Task: estimate the transition-state theory on rev-vdW-DF2//r²SCAN+rVV10 result for the reaction MoOF4 → MoOF3* + F* at a full inhibitor layer of acetylacetone (enol) (bound by Hacac → C5H7O2* + ½ H2; 2.7 per nm²) on bare W(110) slab (10 Pa gas pressure, 1.48 nm² cell) (remark: not checked against measurements; other bonds change too; the adsorbed precursor is ionized, so this holds only at about one per cell; the product can fall back, so it assumes a further step that takes 1 s; with estimated vibrations).
Answer: log10 of the site-normalized net reaction rate in s⁻¹ at 250 °C, with competing channels neglected 2.0, log10 of the site-normalized net reaction rate in s⁻¹ at 400 °C, with competing channels neglected -1.5 and log10 of the site-normalized net reaction rate in s⁻¹ at 550 °C, with competing channels neglected -3.7

Q: What does r²SCAN-D4/SMD//B3LYP-D4 with no outer waters give for the aqueous conversion of [Ta(C4H4O5)(OH)3(H2O)] (distorted octahedral, singlet, ligand bound by 1 alcohol O and 1 carboxyl O, protonated at carboxyl O) to [Ta(C4H4O5)(OH)3] (octahedral, singlet, ligand bound by 1 alcohol O and 2 carboxyl O, protonated at carboxyl O) (balanced by liquid water; ligand, in any protonation state: L-malate) (remark: not checked against measurements)?
A: The standard Gibbs free energy change at 25 °C is -0.1 kJ mol⁻¹.

Q: What does optB88-vdW//rev-vdW-DF2 give for the reaction Ru(C2H5)Cp(CO)2* → Ru(C2H5)Cp(CO)* + CO* on Ru(10-11) (remark: the same calculation in rev-vdW-DF2 missed its lab check; the saddle is mainly another motion than the bond's breaking)?
A: The intrinsic activation energy of the surface step, from the adsorbed reactant is 0.13 eV and the apparent activation energy relative to the gas-phase reactant is -3.04 eV.

Q: What does PBEsol ΔSCF on r²SCAN+rVV10 geometries give for a C atom (bonded to 3 H and C) of gaseous acetaldehyde (MeCHO) (free molecule)?
A: The C 1s XPS binding energy on the vacuum scale with single-line experimental calibration is 291.48 eV and the C 1s BE shift from C with 4 bonded H neighbors in CH4 vapor is 0.64 eV.

Q: What does LAK on r²SCAN geometries give for Sb-doped ZnO (P63mc, 2.78% of Zn sites substituted, 1.2×10²¹ cm⁻³) (neutral dopants in a periodic supercell, lattice constants fixed at the undoped r2SCAN values, 3m site symmetry, without SOC) (remark: not checked against measurements)?
A: The theoretical undoped host band gap is 1.465 eV.

Task: estimate the optB88-vdW//r²SCAN+rVV10 result for MoO2Cl2 adsorbed on wurtzite CoO(0001) with 5.7 bridging OH per nm² (a model of native cobalt oxide) (1.40 nm² supercell) (remark: not checked against measurements; includes a rearrangement of the surface; this method nearly closes the oxide's gap).
Answer: energy of molecular adsorption, with negative values meaning bound -2.84 eV

Task: estimate the r²SCAN+rVV10 result for the etch reaction NiCl2(s) + 2 H2(g) → NiH2(g) + 2 HCl(g) of solid NiCl2 in R-3m (remark: another spin state is close in energy).
Answer: energy of the overall reaction per atom removed 5.70 eV

Q: What does transition-state theory on rev-vdW-DF2//r²SCAN+rVV10 give for the ligand transfer F* + HCl → Cl* + HF, which hands Cl to the added Al atom (originally bonded to 5 F) on AlF3/α-AlF3(01-12) with one AlF3 unit added (1.92 nm² surface cell) (remark: r2SCAN+rVV10 missed its lab check on barriers; a higher saddle may lie on the way; the barrier may be largely the molecule's release from another site)?
A: The log10 of the rate of passing over the activation barrier in s⁻¹ per available site, gas reactant at 1 Torr, 150 °C is -4.3, the log10 of the rate of passing over the activation barrier in s⁻¹ per available site, gas reactant at 1 Torr, 250 °C is -2.9, the log10 of the rate of passing over the activation barrier in s⁻¹ per available site, gas reactant at 1 Torr, 350 °C is -2.0, the log10 of the first-order rate constant in s⁻¹ for reaction of the adsorbed reactant at 150 °C is -3.9, the log10 of the first-order rate constant in s⁻¹ for reaction of the adsorbed reactant at 250 °C is -0.5 and the log10 of the first-order rate constant in s⁻¹ for reaction of the adsorbed reactant at 350 °C is 1.8.

Q: What does transition-state theory with Eckart tunneling on CCSD(T)//ωB97X-D3(BJ) give for the gas-phase abstraction Al(CH3)2Cl + CH3 → Al(CH3)2 + CH3Cl (remark: this method's rates of abstraction were about tenfold off measurements)?
A: The log10 of the high-pressure-limit rate constant (cm³ molecule⁻¹ s⁻¹) at 100 °C is -35.7, the log10 of the high-pressure-limit rate constant (cm³ molecule⁻¹ s⁻¹) at 200 °C is -30.8, the log10 of the high-pressure-limit rate constant (cm³ molecule⁻¹ s⁻¹) at 300 °C is -27.7 and the log10 of the high-pressure-limit rate constant (cm³ molecule⁻¹ s⁻¹) at 400 °C is -25.4.

Q: What does LAK on r²SCAN geometries give for an O atom (bonded to 3 In and 1 Ga; 3.58 Å from the defect) at an O vacancy (charge 0; the missing O was bonded to 1 In and 3 Zn; nearest metals Zn at 1.6 Å, In at 1.7 Å, Zn at 1.8 Å, Zn at 2.8 Å and Zn at 3.3 Å) in amorphous InGaZnO4 (remark: such values missed their lab check; a learned potential made the glass; includes a lasting rearrangement of the glass)?
A: The ¹⁷O NMR quadrupolar coupling parameter C_Q is -0.96 MHz.

Task: estimate the DFT (LDA) result for Pca2₁ HfO2 with Ce on 6.25% of cation sites, the dopants filling neighbouring cation planes one after another along b (Hf30Ce2O64 supercell, zero stress) (remark: not checked against measurements).
Answer: bulk modulus (Voigt–Reuss–Hill average) 234 GPa and polycrystalline shear modulus in the Hill approximation 115 GPa

Task: estimate the HSE06 on r²SCAN+rVV10 geometries result for Sn-doped monoclinic HfO2 (P21/c) with 6.25% of cation sites substituted (epitaxially strained to the (111) plane of the polar phase at -2% biaxial strain, in its own lowest-energy orientation, single Hf30Sn2O64 SQS) (remark: not checked against measurements; the monoclinic phase is strongly distorted).
Answer: theoretical bandgap (counting any defect levels) 5.86 eV

Task: estimate the HSE06 on r²SCAN geometries result for an O atom (bonded to 4 In; 3.46 Å from the defect) at interstitial H (charge -1; as a hydroxyl; nearest metals Zn at 2.4 Å, Zn at 2.4 Å, In at 2.7 Å, In at 2.7 Å and Ga at 2.7 Å) in amorphous In-Ga-Zn oxide (In:Ga:Zn = 5:1:3) (remark: such values missed their lab check; a learned potential made the glass; it may ionize in a larger cell; metals trap two of the electrons, and in HSE06 such forms are almost never as stable as charge +1).
Answer: ¹⁷O NMR quadrupolar coupling parameter C_Q 3.07 MHz

Task: estimate the DFT (LDA) result for B-doped wurtzite Al0.67Sc0.33N with B on 8.33% of cation sites ((0001) film, +3% biaxial strain, one Al28Sc16B4N48 SQS, single-domain) (remark: not checked against measurements).
Answer: stress-form piezoelectric constant (e31) -0.85 C/m², stress-form piezoelectric constant (e15) -0.10 C/m² and e31,eff of a substrate-clamped thin film -5.82 C/m²

Task: estimate the transition-state theory on ωB97M-V//r²SCAN+rVV10 result for the reaction APTES → SiC9H23NO3(H)* (in which the surface's O-H bond parts, with what it took from the surface in brackets; APTES = (3-aminopropyl)triethoxysilane) on amorphous SiO2 with 4.1 OH per nm² (1.45 nm² cell, gas at 10 Pa) (remark: r2SCAN+rVV10 missed its lab check on sticking probabilities; no saddle was found; one patch of a glass that a learned potential made; the product can fall back, so it assumes a further step that takes 1 s; the slab has a lower form).
Answer: log10 of the site-normalized net reaction rate in s⁻¹ at 150 °C, with competing channels neglected 3.4, log10 of the site-normalized net reaction rate in s⁻¹ at 250 °C, with competing channels neglected -0.6, log10 of the site-normalized net reaction rate in s⁻¹ at 350 °C, with competing channels neglected -3.4 and log10 of the site-normalized net reaction rate in s⁻¹ at 450 °C, with competing channels neglected -5.4

Q: What does r²SCAN+rVV10 give for calcium-doped Hf0.5Zr0.5O2 in the polar Pca2_1 phase, Ca on 6.25% of cation sites with compensating V_O on 3.12% of O sites (fully relaxed at zero stress, one Hf15Zr15Ca2O62 special quasirandom structure, uniform switching path that exchanges the polar and spacer layers) (remark: not checked against measurements)?
A: The ΔE_sw (switching barrier) is 54.5 meV per formula unit, the energy of the switched state referenced to the as-built state, dopants staying on the same sites is 44.1 meV per formula unit and the switched charge density along c divided by two (P_s) is 44.4 μC cm⁻².

Task: estimate the DFT-PBEsol result for Cl on the Si site at the (110) twin boundary in MnP-type NiSi (areal solute density 1/0.68 nm⁻²) (remark: not checked against measurements; the fracture surfaces are metastable).
Answer: Rice-Wang ΔW_sep per solute, no solute migration to a better surface site after cleavage (< 0 embrittling) -2.87 eV

Q: What does r²SCAN+rVV10 give for TiI4 adsorbed on bare cubic TaN(100), distorted (coverage 0.65 per nm², intact) (remark: distant slab atoms move, so it may depend on the cell's size; the thin slab distorts; the surface is metastable, as it has a lower form)?
A: The total Bader charge summed over the adsorbate atoms, net of nuclear charge is -0.80 e and the ΔWF on adsorption is 0.59 eV.

Task: estimate the r²SCAN+rVV10 result for the etch step HBr(g) → Br (on 1 Ti) + H (on 1 O) (HBr splitting its H-Br bond, starting over Ti and O) on bare anatase TiO2(101) surface (1.16 nm² surface cell) (remark: not checked against measurements).
Answer: adsorption energy before reaction (negative if bound) -0.44 eV and energy of the product relative to the separated reactants -1.14 eV

Q: What does r²SCAN-D4//ωB97X-D3(BJ) give for the gas-phase dissociative electron attachment e⁻ + Si(allyl)(OMe)3 → Si(allyl)(OMe)2⁻ (rearranged) + OCH3 (remark: not checked against measurements)?
A: The 0 K thermochemical threshold energy is 3.67 eV.

Task: estimate the r²SCAN with HSE06 band edges result for interstitial B in C in Fd-3m (remark: a lower state may be missing; the guest may have taken a host atom's site; the host's gap may be too narrow).
Answer: ε(1+/0) − E_v 1.33 eV and E_c − ε(1+/0) 3.97 eV

Task: estimate the r²SCAN+rVV10 result for an M-phase (P21/c) ZrO2 (-111) film with 5 layers of metal ions and vacuum on both sides (4 H2O(ads) per side per cell, cell area 44 Å²) (remark: not checked against measurements).
Answer: energy measured from the monoclinic (P21/c) bulk and a reservoir of free H2O at 0 K -108.8 meV per cation

Q: What does CCSD(T)//ωB97X-D3(BJ) give for the gas-phase dissociative ionization e⁻ + MoMeF5 → MoF5 + CH3⁺ + 2 e⁻ (remark: not checked against measurements; some of this molecule's thresholds have a large triples correction)?
A: The 0 K thermochemical threshold energy is 10.90 eV.

Q: What does DFT-PBEsol give for half-Heusler HfRuSb (structure optimized with r2SCAN)?
A: The ρ₀ × λ, isotropic constant electron mean free path is 10.4 ×10⁻¹⁶ Ω m².